Computed values

r2SCAN+rVV10 run on Ag-Cu-Sn compound AgCu₂Sn (space group F-43m) finished: D(E) averaged from about 0.2 eV below to about 0.2 eV above EF = 0.214 states/eV per atom, avg. Fermi velocity vF = 12.61 10⁵ m/s